Calculated properties

Compound  Space group  System  expt.  Functional  Formation energy [eV per atom]
SmBiV2W2O12  P21  -  -  r²SCAN+U  -2.5
orthorhombic CuO2Sr  -  -  -  r²SCANh  -2.0
Bi2Hf4Ir5RhSb4Ti2  P21/m  -  -  r²SCAN  -0.5
ReZr8  C2/m  -  -  r²SCAN  -0.1
KZn2Sb2  I4/mmm  -  -  r²SCAN  -0.3
AsO6Sb3  R-3m  -  -  r²SCAN+rVV10  -1.4
α-krypton difluoride  I4/mmm  -  KrF2 (solid): formation enthalpy = 20 kJ/mol (298 K)  r²SCAN+rVV10  -0.2
Li2NaP2Y  P-3m1  -  -  r²SCAN+rVV10  -1.1
Co2B  I4/mcm  -  -  r²SCAN  -0.2
PdAuH  R3m  -  -  r²SCAN  -0.1
Be2CuNi  Fm-3m  -  -  r²SCAN+rVV10  -0.3
Ga  Fm-3m  -  -  r²SCAN  0.1
delafossite CuScO2  R-3m  -  -  r²SCANh  -2.6
chalcopyrite CuGaS2  I-42d  -  -  HSEsol  -0.8
HgSiSr4  Pmc21  -  -  r²SCAN  -0.4
Ag2Ru3STe6  Pmn21  -  -  r²SCAN+rVV10  -0.3
AlBe2LiS4  Pc  -  -  r²SCAN  -1.3
Ag4In3S8Tl  P-4m2  -  -  r²SCAN+rVV10  -0.5
CaNb5In4  P4/mmm  -  -  r²SCAN  -0.1
AgBa3Bi2HgK  Pmm2  -  -  r²SCAN+rVV10  -0.8
Ge6LiRh3  P-3m1  -  -  r²SCAN  -0.3
O3TiV  R-3  -  -  r²SCAN+U  -2.9
Cu2Nb2O12Ti3  P-1  ISPIN = 1  -  HSE06  -2.6
normal spinel magnesium orthostannate  Fd-3m  -  -  r²SCAN  -2.5
AgBiP2Se6  P312  -  -  r²SCAN  -0.2
GaInSe3  Cmc21  -  -  r²SCAN+rVV10  -0.6
Hg2PtSe4Sn  I-4  -  -  r²SCAN+rVV10  -0.1
Be6Na8Si41  Pmm2  -  -  r²SCAN  0.1
CuAu-type NiPt  -  -  Pt0.5Ni0.5 (alloy, Fm-3m): formation enthalpy = -9.264 kJ/mol, or -0.09601 eV/atom (298 K, solid solution, from solid Pt and Ni)  r²SCAN  -0.1
O6PbTeTh  P212121  -  -  PBEsol  -2.0
Mg2O3Ti  P31m  -  -  r²SCAN  -2.8
ReV  Pm-3m  -  -  r²SCAN  -0.4